Simulation summary

Task: estimate the PBE0-D3(BJ)/SMD//B3LYP-D4 result for Si–N bond cleavage in Si(NHSiH3)(NH2)2-NHSiH3 (a silicon nitride cluster model) by OH⁻ with N(CH3)4⁺ in aqueous solution (associative reaction path, 1 M etchant as a preformed complex, 3 added explicit waters) (remark: this method missed its lab check).
Answer: Gibbs energy of the product complex relative to the separated reactants (25 °C) -28.2 kJ/mol

Task: estimate the r2SCAN result for Ti-doped tetragonal HfO2 (P42/nmc) with 6.25% of the cation sites substituted (film constrained in plane to the (001) net of the polar phase, biaxially strained by 0%, own lowest-energy orientation, alloy modeled by one Hf30Ti2O64 SQS) (remark: the same calculation in r2SCAN+rVV10 missed its lab check; the tetragonal cell is distorted, and is tetragonal only on average).
Answer: energy relative to the polar Pca21 film 53.5 meV per formula unit

Q: What does harmonic transition-state theory on rev-vdW-DF2 give for the reaction Zr(CH3CH(CH2)CH3)CpCl2* + H* → ZrCpCl2* + CH3CH(CH3)CH3* on Al-terminated D023-ZrAl3(110) (remark: this method missed its lab check on barriers)?
A: The log10 of the forward rate constant in s⁻¹ (200 °C, per site at unit coverages) is 6.1, the log10 of the forward rate constant in s⁻¹ (300 °C, per site at unit coverages) is 7.4, the log10 of the forward rate constant in s⁻¹ (400 °C, per site at unit coverages) is 8.2 and the log10 of the backward rate constant in s⁻¹ (300 °C, per site at unit coverages) is -2.2.

Q: What does RPBE give for F GB diffusion, Σ13 (510)[001] symmetric tilt boundary in bcc Mo (remark: the same calculation in r2SCAN missed its lab check)?
A: The migration barrier of the interstitial F (along [001]) is 0.54 eV and the migration barrier of the interstitial F (along [1-50]) is 2.75 eV.

Task: estimate the r2SCAN result for the Cr_i defect in tantalum(III) nitride (TaN) (P-62m).
Answer: Bader charge of Cr 0.55 e, magnetic moment of Cr 0 μB, relaxation volume 12.2 Å³, shortest Cr-N distance 2.17 Å and shortest Cr-Ta distance 2.23 Å

Q: What does DD-PBE0 on HSE06 geometries give for the Ag_Hf defect in ordered Hf0.5Zr0.5O2 (Pc) (polar orthorhombic phase, Hf and Zr in alternate (001) planes, charge 0, spin 1/2, about C1 symmetry, nucleus: Hf with 8 O at 2.04 to 2.69 Å, 2.69 Å from the atom with the most spin)?
A: The net spin on the atom (in its Voronoi cell) is -0.008 electrons.

Q: What does B3LYP-D4/C-PCM give for the third transition state in the aqueous oxidation of the In-P bond of In(OH)2(H2O)-PH2 (a cluster model of InP) by HO2⁻ (3 further explicit waters, etchant at 1 mol/L, multistep oxidation; at this point: In-P breaks and H transfer)?
A: The In-P distance (bond to the leaving group) is 2.813 Å and the magnitude of the imaginary frequency is 577 cm-1.

Q: What does HSE06 give for polar orthorhombic (Pca21) Hf0.75Zr0.25O2 with Ca on 3.12% of the cation sites and compensating vacancies on 1.56% of the O sites (0 GPa, Hf23Zr8CaO63 quasirandom supercell, single configuration) (remark: not checked against measurements)?
A: The calculated band gap (counting any defect levels) is 5.1 eV.

Task: estimate the harmonic transition-state theory on r2SCAN+rVV10//rev-vdW-DF2 result for the step HCOOH* → COOH* + H* on hfac-precovered Ir(211) (1.6 hfac/nm²) (1.82 nm² cell, hfac: hexafluoroacetylacetonate) (remark: the same calculation in rev-vdW-DF2 missed its lab check on clean surfaces' barriers; the barrier may be too high, as the path starts above the reactants' lowest state; the path may rise further; any barrier to entering the layer is left out; only an estimate, as no saddle converged).
Answer: log10 of the reaction probability per collision from the gas (300 °C, if the layer doesn't block it) 0.0

Task: estimate the r2SCAN+rVV10 + harmonic transition-state theory on rescaled r2SCAN geometries and vibrations result for migration of the F interstitial in TiTaN2 (I41/amd) (fast-diffusion direction, little anisotropy, 1 bar F2 atmosphere, dilute-limit model excluding compound formation) (remark: not checked against measurements; the real crystal is probably full of vacancies, unlike this ideal one).
Answer: log10 of the permeability in atoms/(m s) (100 °C) -11.7, log10 of the permeability in atoms/(m s) (400 °C) 1.6 and log10 of the permeability in atoms/(m s) (800 °C) 7.8

Task: estimate the r2SCAN result for an O vacancy with added 2 H near the interface of Hf0.5Zr0.5O2/SiO2 on Si(001) (0.1 Å into the amorphous SiO2 from interface 2, the first interface of SiO2 with Hf0.5Zr0.5O2) (remark: one site in one model; shallow levels aren't counted).
Answer: stable charge with the Fermi level at the VBM of Si 2 e and stable charge with the Fermi level at the CBM of Si 0.00 e

Q: What does HSE06 on r2SCAN geometries give for an O atom (neighbours Ga at 1.81 Å (which has 3 O), Ga at 1.85 Å (4 O), Zn at 1.92 Å (3 O); 2.54 Å from the defect) at an O vacancy (charge 0; the missing O was bonded to 3 Ga and 1 Zn; nearest metals Ga at 1.6 Å, Ga at 1.7 Å, Ga at 2.1 Å, Zn at 2.4 Å and Ga at 3.1 Å) in amorphous Ga-Zn-O with Ga:Zn = 1:2 (remark: such values missed their lab check; a learned potential made the glass)?
A: The quadrupole coupling C_Q of ¹⁷O is 6.13 MHz and the field-gradient asymmetry η is 0.31.

Task: estimate the HISS result for a SH-treated Ga dangling bond (N3 back-bonded) near the SiO2/GaN interface on the polar faces (SiO2/GaN interface 1, gallium-polar (0001) orientation of the GaN, 0.7 Å into the GaN) (remark: one site in one model; the site was built around H, so may be tight; a lower structure may be missing; the passivant also bonds to other atoms; its depth differs with its charge; not checked against measurements).
Answer: binding energy (positive if bound) relative to a free SH radical (charge 0 before and after) 3.08 eV, binding energy (positive if bound) relative to a free SH radical (Fermi level at mid-gap of GaN) 1.63 eV and binding energy (positive if bound) relative to a free SH radical (Fermi level at the CBM of GaN) 3.08 eV

Q: What does ωB97X-D3(BJ) give for an intermediate of the gas-phase ligand exchange RhCl(PF3)2 + SiH(CH3)3 → RhH(PF3)2 + SiCl(CH3)3 (singlet, whose only reacting bonds are the old Rh-Cl and the new Rh-H)?
A: The Rh-Cl distance (bond that the reaction breaks) is 2.31 Å, the Rh-Cl Mayer bond order (bond that the reaction breaks) is 0.89, the Si-H distance (bond that the reaction breaks) is 2.72 Å, the Si-H Mayer bond order (bond that the reaction breaks) is 0.03, the Rh-H distance (bond that the reaction forms) is 1.58 Å and the Rh-H Mayer bond order (bond that the reaction forms) is 0.82.

Task: estimate the r2SCAN result for the La_Hf–C_O center in monoclinic hafnium(IV) oxide (O site surrounded by 3 Hf atoms averaging 2.08 Å away, m_tot(q = +2) = 1 μB, m_tot(q = +1) = 2 μB, q = +1 not in its ground-state configuration) (remark: it has rearranged away from the named sites; one charge is never the lowest (negative U); a lower electronic state was found; the host also self-traps holes; such barriers missed their lab check, and real ones can be far lower).
Answer: Marcus capture barrier (hole capture at charge +1) 1.23 eV

Q: What does LAK on r2SCAN geometries give for an In atom (bonded to 4 O; to 5 O without the defect; 3.90 Å from the defect) at an O vacancy (charge 0; the missing O was bonded to 1 In, 1 Ga and 2 Zn; nearest metals Ga at 1.3 Å, Zn at 1.8 Å, Zn at 1.9 Å, In at 2.4 Å and In at 3.3 Å) in amorphous oxide with a metal composition of In:Ga:Zn = 2:3:1 (remark: such values missed their lab check, which had only other elements; a learned potential made the glass)?
A: The quadrupole coupling C_Q of ¹¹⁵In is 651 MHz.